Within PBEsol at r2SCAN's lattice, the Be_Ga–Si_In center in CuAu-I ordered In0.5Ga0.5As ((001)-layered In/Ga ordering (the real material is mostly random), 0 charge state, C1 defect symmetry) is found to have a mean Be–As distance over 3 neighbors of the defect Be atom in a 64-site cell with one k-point of 2.312 Å and a mean Si–As distance over 4 neighbors of the defect Si atom in a 64-site cell with one k-point of 2.433 Å.